We ran hybrid DFT (HSE06) on trigonal CNNb$_2$Ta$_2$ in #156 (+2% biaxial strain in the (0001) plane) and found that its theoretical E$_{gap}$ is 0.00 eV.
We ran DFT-LDA on NbZrTa2N4 in Pmm2 and found that its theoretical E$_{gap}$ is 0.00 eV.
We ran hybrid DFT (HSE06) on BeMg3SeTeS2 in Cm (+1.6% uniaxial strain along [010]) and found that its theoretical E$_{gap}$ is 3.50 eV.
We ran LC-ωPBE on Na2PbGeSe4 in Cm (+2.25% biaxial strain in the (010) plane, other dimensions held) and found that its theoretical E$_{gap}$ is 6.88 eV.
We ran B1WC on MgSO4 in I-4 (-0.5% uniaxial strain along [001]) and found that its theoretical E$_{gap}$ is 7.45 eV.
When rhombohedral BiI$_6$Li$_2$Na in #146 (-1.5% biaxial strain in the (0001) plane) is calculated with hybrid DFT (HSE06), the theoretical E$_{gap}$ is 3.47 eV.
Experiment gives Cu2SiTe4Zn (stannite, I-42m) at ambient pressure a band gap of 1.47 eV (300 K, direct). When stannite Cu$_2$SiTe$_4$Zn in #121 (at 1.5 GPa) is calculated with GW (G₀W₀@HSE06), the theoretical E$_{gap}$ is 1.16 eV.
When cubic Br$_3$CaRb in #221 is calculated with M06-SX, the theoretical E$_{gap}$ is 5.37 eV.